Simulation summary

HSE06 ΔSCF on r²SCAN+rVV10 geometries run on aminated (001) surface of monoclinic HfO2 with 3.8 bridging NH2 and 3.8 bridging OH groups per nm², surface Hf atom (bonded to 6 O, and to O of the adsorbate; 1.6 Å below the adsorbate-free surface's top heavy atom) beside reacted CO2 (turned into CH2NO2 (with NH2 from the slab, on Hf)), coverage = 0.95/nm2 (remark: its lab check passed, but had no case like this; the surface is metastable, as it has a lower form; its calibration, in a metal, may not carry over; other products may be lower; less sure for a transition metal in a compound) finished: core-level Hf 4f7/2 binding energy (from the vacuum level of the adsorbate-free surface, calibrated to one measured line) = 21.07 eV
HSE06 ΔSCF on r²SCAN+rVV10 geometries run on hydroxylated monoclinic ZrO2(-111), with 4.5 bridging OH per nm², Hf atom (bonded to 3 N and 2 C, and to 2 O of the surface) of intact adsorbed HfCp(NMe2)3, coverage 0.75 per nm² (remark: its lab check passed, but had no case like this; partly dissociated, with a bond stretched by over 18%; its calibration, in a metal, may not carry over; at best metastable, as a reacted form is lower; a bond of the surface opens; less sure for a transition metal in a compound) finished: core-level Hf 4f7/2 binding energy (from the vacuum level of the adsorbate-free surface, calibrated to one measured line) = 20.67 eV